Calculated properties

Task: estimate the PET-OMat-S (machine-learned potential) result for MgCd<sub>2</sub>Sc<sub>6</sub>In<sub>3</sub> in C2/m.
Answer: energy of formation -0.35 eV/atom

Q: What does GGA-PBEsol give for La<sub>2</sub>Pb<sub>2</sub>SO<sub>3</sub>Cl<sub>2</sub> in Pm (remark: doubtful)?
A: The hole mass (harmonic mean over directions) is 4.545 m_e.

Task: estimate the GGA-PBEsol result for ordered Ta<sub>0.5</sub>Nb<sub>0.5</sub>Si<sub>0.5</sub>Ge<sub>0.5</sub> in Pmm2.
Answer: density 9.650 g/cm³, mean distance to the nearest neighbour 2.677 Å, lattice constant a 3.188 Å, lattice constant b 4.055 Å, lattice constant c 4.986 Å and mean distance from the Ta site to its 12 nearest neighbours 2.860 Å

Task: estimate the GGA-PBEsol result for B2PSb in R3m (+3% biaxial strain in the (0001) plane).
Answer: calculated smallest direct gap 1.059 eV